Simulation summary

According to DFT-PBEsol, SrPbRu2O6 [Amm2] (+1.6% biaxial strain in the (001) plane) has a density of states within about 0.2 eV of the Fermi energy of 0.534 states/eV per atom, an E_strain of 5.894 meV/atom and an average of the two in-plane principal stresses (tension taken as positive) of 5.122 GPa.
According to DFT-PBEsol, Th2GaH4 [I4/mcm] has an elastic constant C33 of 206.9 GPa, an elastic constant C44 of 65.32 GPa, an isotropic Poisson ratio (VRH) of 0.248, a longitudinal wave speed cL in a polycrystal of 4.440 km/s, a transverse wave speed cT in a polycrystalline solid of 2.570 km/s and a θD from elastic constants of 362.5 K.
At the DFT-PBE level, a 2D slab of MoSeTe (+2.4% in-plane biaxial strain) shows an E_strain of 12.89 meV/atom and an average in-plane stress (tensile positive) of 2.542 N/m.
At the PBE+U level, cubic Mn₂Ni₂OF₆ [Fd3̄m, No. 227] shows a net spin moment of 0.00 Bohr magnetons per atom.